Calculated properties

| compound | space group | functional | result | lab value |
|---|---|---|---|---|
| ReAlSi | Imm2, orthorhombic | r²SCAN+rVV10 | electron effective mass for density of states calculations 1.09 m₀; electron effective mass in the lightest direction 0.40 m₀; largest principal value of the conduction-band effective mass tensor 0.75 m₀; splitting between the lowest and next conduction bands at the conduction band minimum 1.80 eV; m*_DOS,h 0.73 m₀; hole effective mass in the lightest direction 0.19 m₀ | - |
| Sb2(AsO4)(PO4) | Pm, monoclinic | r2SCAN meta-GGA | electron effective mass for density of states calculations 1.62 m₀; electron effective mass in the lightest direction 0.59 m₀; largest principal value of the conduction-band effective mass tensor 2.57 m₀; splitting between the lowest and next conduction bands at the conduction band minimum 0.80 eV; m*_DOS,h 1.22 m₀; hole effective mass in the lightest direction 0.47 m₀ | - |
| In3AsSe3 | R3m, rhombohedral | r²SCAN+rVV10 | electron effective mass for density of states calculations 0.16 m₀; electron effective mass in the lightest direction 0.12 m₀; largest principal value of the conduction-band effective mass tensor 0.20 m₀; splitting between the lowest and next conduction bands at the conduction band minimum 1.11 eV; m*_DOS,h 1.62 m₀; hole effective mass in the lightest direction 0.21 m₀ | - |
| Tl2MnVBr6 | P2_1/c, monoclinic | r²SCAN+U+rVV10 | electron effective mass for density of states calculations 0.92 m₀; minimum interband spacing to the next-higher band over near-edge electron states 0.00 eV; electron effective mass in the lightest direction 0.87 m₀; largest principal value of the conduction-band effective mass tensor 1.10 m₀; splitting between the lowest and next conduction bands at the conduction band minimum 0.58 eV; m*_DOS,h 7.33 m₀ | - |
| NiAs-type BaO | - | r2SCAN meta-GGA | electron effective mass for density of states calculations 1.27 m₀; electron effective mass in the lightest direction 0.50 m₀; largest principal value of the conduction-band effective mass tensor 0.63 m₀; splitting between the lowest and next conduction bands at the conduction band minimum 2.42 eV; m*_DOS,h 2.84 m₀; hole effective mass in the lightest direction 0.74 m₀ | BaO (phase not stated): electron mass = 0.86 m_e (500 to 700 K, polaron, Hall mobility) |
| PbZrO3 | Pbam | r2SCAN meta-GGA | electron effective mass for density of states calculations 0.42 m₀; electron effective mass in the lightest direction 0.28 m₀; largest principal value of the conduction-band effective mass tensor 0.66 m₀; splitting between the lowest and next conduction bands at the conduction band minimum 0.55 eV; m*_DOS,h 1.42 m₀; hole effective mass in the lightest direction 0.68 m₀ | - |
| SiPCl | P3m1, trigonal | r²SCAN+rVV10 | electron effective mass for density of states calculations 2.67 m₀; electron effective mass in the lightest direction 0.23 m₀; largest principal value of the conduction-band effective mass tensor 5.98 m₀; splitting between the lowest and next conduction bands at the conduction band minimum 0.96 eV; m*_DOS,h 1.45 m₀; hole effective mass in the lightest direction 0.70 m₀ | - |
| SrGa2O4 | Pnma | r2SCAN meta-GGA | electron effective mass for density of states calculations 0.31 m₀; electron effective mass in the lightest direction 0.27 m₀; largest principal value of the conduction-band effective mass tensor 0.36 m₀; splitting between the lowest and next conduction bands at the conduction band minimum 1.47 eV; m*_DOS,h 5.95 m₀; hole effective mass in the lightest direction 3.52 m₀ | - |